DFT results

| crystal | space group | theory | result |
|---|---|---|---|
| Ti2ICl3 | Pmn21 | HSE06 hybrid DFT | highest Ti on-site moment magnitude within atom-centered spheres 1.55 Bohr magnetons |
| VInZnF6 | C2 | HSE06 hybrid DFT | highest V on-site moment magnitude within atom-centered spheres 1.54 Bohr magnetons |
| Nb2Mg2CuO8 | C2/c | HSE06 hybrid DFT | highest Cu on-site moment magnitude within atom-centered spheres 0.78 Bohr magnetons |
| Tl2MnF5·H2O | Cmcm | HSE06 hybrid DFT | highest Mn on-site moment magnitude within atom-centered spheres 3.28 Bohr magnetons |